Task: estimate the LAK on r²SCAN geometries result for a Zn atom (bonded to 5 O; 3.87 Å from the defect) at an O vacancy (charge 0; the missing O was bonded to 2 In, 1 Ga and 1 Zn; nearest metals In at 2.0 Å, In at 2.1 Å, Ga at 2.4 Å, Zn at 2.4 Å and In at 3.2 Å) in amorphous InGaZnO4 (a-InGaZnO4) (remark: such values missed their lab check; a learned potential made the glass).
Answer: quadrupole coupling C_Q of ⁶⁷Zn -9.5 MHz